Calculated properties

| Formula | Symmetry | Case | Functional | Remark | Result |
|---|---|---|---|---|---|
| orthorhombic ordered Ga$_{0.8}$Al$_{0.2}$As | #44 | (100)-oriented surface, 8.1 Å thick film | GGA-PBEsol | doubtful: the k-points may have missed a band edge, or a crossing of bands | E$_{vac}$ − E$_{CBM}$ 4.08 eV |
| monoclinic ordered Si$_{0.75}$Ge$_{0.25}$O$_{2}$ | #5 | neutral V$_\text{Si}$ (site 2 of 2), 48-atom supercell, elemental reference states | PBE+D3(BJ) | doubtful: it includes the strain energy of another functional's geometry | ΔE$_{f}$ 15.30 eV |